δ-GaSe, Al at the Se position (site 3 of 4), 1 out of 24 by N12 (remark: doubtful: the moment doesn't fit the electron count, so bands are partly filled on this k-mesh) => net spin moment of the cell 0.764 μB, largest spin moment on one atom 0.066 μB
Al$_4$HfNi$_2$Y (010) in Amm2, No. 38, film thickness 6.1 Å by AM05 => density of states within about 0.2 eV of the Fermi level 0.788 states/eV per atom
ordered Hf$_{0.75}$Ti$_{0.25}$NiSi in P$\bar{4}$3m, No. 215 by PBEsol => bulk modulus 168 GPa
Ga2PAs in R-3m by PET-OMAD-S (machine-learned potential) => volume 21.6 Å³/atom
PSU in P4/nmm, No. 129 by MS-B86bl => density of states within about 0.4 eV of the Fermi level 1.433 states/eV per atom, spin polarisation near the Fermi level 71.40 %, largest spin moment on one atom 2.011 μB; vs experimental value: ordered moment 1.6 μB (ZrSiS type, for U)
Nb5Mo in P4/mmm, Mn substituting for Nb (site 1 of 3), 1 in 20 by vdW-DF-cx (remark: doubtful: it includes the strain energy of another functional's geometry) => substitution energy -0.01 eV
Na4NiTeO6 in P-1, neutral Ni vacancy, 48-atom cell, from the pure elements by r2SCAN => defect formation energy 3.97 eV
AlCa$_4$Zn$_2$ in R$\bar{3}$m, No. 166, Hg at the Al position, 1 out of 4 by BLYP => density of states within about 0.4 eV of the Fermi level 0.690 states/eV per atom
Ag$_3$Au$_5$Sn in Imm2, No. 44 by r2SCAN => density of states within about 0.4 eV of the Fermi level 0.262 states/eV per atom, energy of mixing from Ag8Sn and Au8Sn in the I4/mmm structure -58.87 meV/atom
PPdSc in Pnma, No. 62 by HSE06 (remark: doubtful: it includes the strain energy of another functional's geometry) => energy of formation -1.46 eV/atom
PbSeTeZn in P3m1, No. 156, atomically thin sheet, N = 2 layers by HSEsol => calculated band gap 1.17 eV
Fr$_4$O$_5$Te in I4, No. 79, Nb at the Te position, 1 out of 4 by DD-RSH-CAM (remark: doubtful: the cell's symmetry or starting geometry may have kept it from a lower structure) => calculated widest gap near the Fermi level 2.399 eV, calculated gap between filled and empty levels 2.399 eV, largest spin moment on one atom 0.322 μB